## aluminum nitride (AlN) (space group F-43m, #216), Mg_Al at the (111) intrinsic stacking fault, charge -1, relative to its site in the bulk on the polar fault's lower-energy side
PBEsol on rescaled r2SCAN geometries (VASP) results
remark: not checked against measurements; uncertain by about 0.02 eV from the potential step across the fault
site energy ΔE in a hexagonal (h) stacking environment, 0.3 Å from the centre of the planar defect towards the cation-terminated face: 0.258 eV
segregation energy E_seg (negative if favourable) in locally hexagonal stacking, 2.2 Å from the fault centre on the anion-face side: 0.059 eV
relative defect energy ΔE at a cubic (k) site 4.7 Å from the fault mid-plane towards the anion-polar face: -0.013 eV